{"formula": "GaCoRuZr", "sg": "F-43m", "xc": "HSE06 hybrid DFT", "remark": "doubtful", "calculated lowest direct band-gap energy E_dir [eV]": 0.426}
{"formula": "KPF6", "sg": "R-3", "case": "sheared by +3.6% between the [0001] and [11-20] axes", "xc": "evGW0@r2SCAN", "remark": "doubtful: the cell may not be fully relaxed", "calculated lowest direct band-gap energy E_dir [eV]": 13.17}
{"formula": "Ga3AlSe2S2", "sg": "P3m1", "xc": "r2SCAN meta-GGA", "m_e* [mₑ]": 0.53}
{"formula": "C4H4N6S5", "sg": "P21/c", "xc": "HSE06+D3", "ρ_calc [g/cc]": 2.052, "average distance from each atom to its closest neighbor [Å]": 1.338, "a-axis length [Å]": 6.854, "unit cell dimension b [Å]": 14.67, "c-axis length [Å]": 9.980, "lattice angle β of the conventional cell [degrees]": 107.0}
{"formula": "Au5PtMnFe", "sg": "Pmm2", "xc": "r2SCAN meta-GGA", "net magnetic moment μ [Bohr magnetons per atom]": 0.97}
{"formula": "rock-salt SnS", "lab value": "SnS (Pnma): formation enthalpy = -100 kJ/mol (298 K)", "xc": "r2SCAN meta-GGA", "E_form [eV per atom]": -0.40}
{"formula": "ilmenite-type NbLiO3", "sg": "R-3", "case": "+0.75% [1-100] uniaxial strain", "lab value": "unstrained NbLiO3 (trigonal, R3c): band gap = 4.0 eV", "xc": "QSGW", "calculated bandgap [eV]": 6.96}
{"formula": "C15H10O2", "sg": "P-1", "case": "under 4.5 GPa", "xc": "r2SCAN+D3(BJ)", "calculated bandgap [eV]": 1.52}
{"formula": "LiAgCrO4", "sg": "I-4", "case": "+1.2% uniaxial strain along [001]", "xc": "r2SCAN meta-GGA", "median photon energy of the optical transitions [eV]": 4.473, "E(ε) − E(0) [meV atom⁻¹]": 0.160, "uniaxial stress σ (positive in tension) [GPa]": 0.304}
{"formula": "Tl3AgAu2Ca3", "sg": "P-62m", "case": "+3% biaxial strain parallel to (0001), zero out-of-plane strain", "xc": "r2SCAN meta-GGA", "average distance from each atom to its closest neighbor [Å]": 3.072, "shortest Ca–X distance (X in the first shell) [Å]": 3.199, "longest Ca bond length in the first coordination shell [Å]": 3.856}
{"formula": "tetragonal HfO2", "case": "+0.8% [110] uniaxial strain", "lab value": "unstrained HfO2 (phase not stated): density = 10.1 g/cm³", "xc": "HSE06 hybrid DFT", "a-axis length [Å]": 3.567, "c-axis length [Å]": 5.146, "ρ_calc [g/cc]": 10.68, "average distance from each atom to its closest neighbor [Å]": 2.056, "shortest O–X distance (X in the first shell) [Å]": 2.056, "longest O bond length in the first coordination shell [Å]": 2.589}
{"formula": "Sr2IrAl2", "sg": "C2/m", "case": "on the lattice of Sr2IrGa2", "xc": "GGA-PBEsol", "DOS within ~0.2 eV of E_F [states/eV per atom]": 0.634}
{"formula": "Ir2PdTa3", "sg": "P4/mmm", "xc": "rVV10", "remark": "doubtful: it includes the strain energy of another functional's geometry", "E_form [eV per atom]": -0.45}
{"formula": "Ga3MgSr2", "sg": "Cm", "xc": "GGA-PBEsol", "E_form [eV per atom]": -0.41}
{"formula": "In2CoAu3", "sg": "P3m1", "xc": "v2-sregTM", "calculated bandgap [eV]": 0.00}
{"formula": "TaNbCr2Co2", "sg": "Imm2", "xc": "PET-OMat-S (machine-learned potential)", "remark": "without LO-TO splitting", "highest-frequency Γ mode without LO–TO splitting [cm⁻¹]": 321}
{"formula": "HfSi2C3", "sg": "P3m1", "xc": "DFT-LDA", "DOS within ~0.2 eV of E_F [states/eV per atom]": 0.405}
{"formula": "In2Sr6O", "sg": "Fm-3m", "case": "-0.5% [111] uniaxial strain", "xc": "GGA-PBEsol", "average volume per atom [Å³ per atom]": 32.5}
{"formula": "In5Ni4Fe", "sg": "P4/mmm", "xc": "MACE-MPA-0 (machine-learned potential)", "average volume per atom [Å³ per atom]": 15.8}
{"formula": "BiF3", "sg": "Cmcm", "xc": "r2SCAN+D3(BJ)", "calculated bandgap [eV]": 5.42}
{"formula": "Pd3CoTi8", "sg": "P4/mmm", "xc": "r2SCAN meta-GGA", "remark": "doubtful: it includes the strain energy of another functional's geometry", "E_form [eV per atom]": -0.41}
{"formula": "ordered AlSb0.5As0.5", "sg": "R-3m", "xc": "r2SCAN+D4", "remark": "doubtful: the gap is so narrow that the bands may be inverted", "m_e* [mₑ]": 0.20}
{"formula": "USb", "sg": "P63/mmc", "case": "started as wurtzite", "lab value": "USb (Fm-3m): formation enthalpy = -139 kJ/mol (298.15 K, direct reaction calorimetry)", "xc": "rVV10", "E_form [eV per atom]": 0.09}
{"formula": "AuNa5As2", "sg": "R-3m", "xc": "GW (G0W0 from HSE06)", "calculated lowest direct band-gap energy E_dir [eV]": 1.775}
{"formula": "Pb2Ta5C3", "sg": "R-3m", "xc": "r2SCAN meta-GGA", "DOS within ~0.2 eV of E_F [states/eV per atom]": 0.440}
{"formula": "PtPd2Y3Li3Si3", "sg": "Imm2", "xc": "GAM", "E_form [eV per atom]": -0.46}
{"formula": "GaNa4Cl5", "sg": "C2/m", "case": "(001)-plane biaxial strain: -2%", "xc": "GGA-PBEsol", "average volume per atom [Å³ per atom]": 22.3}
{"formula": "AlIn5P5Sb", "sg": "P3m1", "xc": "GGA-PBEsol", "average volume per atom [Å³ per atom]": 25.9}
{"formula": "CrLiKO4", "sg": "I-4", "xc": "PET-MAD-S 1.6 (machine-learned potential)", "elastic tensor component C11 [GPa]": 47.60, "elastic tensor component C12 [GPa]": 24.08, "elastic tensor component C13 [GPa]": 26.12, "elastic tensor component C33 [GPa]": 35.74, "elastic tensor component C44 [GPa]": -48.82}
{"formula": "TiWSr2O6", "sg": "C2/m", "xc": "RPA@r2SCAN", "E_form [eV per atom]": -2.98}
{"formula": "InI3", "case": "sheet", "xc": "HSE06 hybrid DFT", "ionization potential [eV]": 7.07}
{"formula": "Cd2Mg2TeSe3", "sg": "Pm", "xc": "r2SCAN+D3(BJ)-ATM", "m_e* [mₑ]": 0.16}